Computed values

Within PBE-D4, CFI-framework SiO₂ at 250 K and 1 bar (CF₄/N₂ mixture, 10% CF₄) is found to have a selectivity of 34.9.